Calculated properties

strontium zirconate (Cmcm, orthorhombic), CB electrons by HSE06 + spin-orbit coupling → Seebeck coefficient (1e+18 cm⁻³ doping, 300 K) -466 uV/K, Seebeck coefficient (1e+19 cm⁻³ doping, 300 K) -272 uV/K, Seebeck coefficient (1e+20 cm⁻³ doping, 300 K) -108 uV/K, Seebeck coefficient (1e+21 cm⁻³ doping, 300 K) -49 uV/K